Task: estimate the HSE06 result for tetragonal Cr1 Cu1 Pt2 in P4/mmm, No. 123.
Answer: calculated electronic band gap 0.0 eV

Q: What does r2SCAN give for trigonal H3 I1 Pb2 in P3̄m1, No. 164?
A: The cell volume per atom is 20 Å³ per atom.

Q: What does r2SCAN give for A15 Nb3Sn in Pm-3n (remark: doubtful: the cells may differ in a second way, such as a distortion that only some of them made, so their differences needn't come from the stated change)?
A: The density of states within about 0.2 eV of the Fermi energy is 1.382 states/eV per atom.

Task: estimate the PET-OMat-S (machine-learned potential) result for monoclinic Pd1 Te5 in C2/m, No. 12 ((001) biaxial strain, ε = +2%).
Answer: cell volume per atom 30 Å³ per atom